With r2SCAN + spin-orbit coupling + Boltzmann transport, we obtain for orthorhombic AlNi₂Lu₂ (Immm) (remark: the same calculation in r2SCAN missed its lab check) a ρ_ph along the a axis at 295 K of 10.7 uOhm cm, an electron-phonon resistivity at 295 K along [010] of 46.2 uOhm cm, a phonon-limited electrical resistivity along c at 295 K of 23.3 uOhm cm and an average electrical resistivity over crystal directions at 295 K, phonon scattering only of 19.0 uOhm cm.
Calculations on Ni2ZnGe (Fm-3m) with PBEsol + Boltzmann transport (remark: the same calculation in r2SCAN missed its lab check) yield a phonon contribution to the electrical resistivity at 295 K of 16.5 uOhm cm and a phonon contribution to the electrical resistivity at 373 K of 21.1 uOhm cm.